Simulation summary

r²SCAN run on VFe2Pt9 (space group P4/mmm) finished: compression modulus = 252 GPa
r²SCAN run on Hf5Ge3 (space group P63/mcm) finished: compression modulus = 141 GPa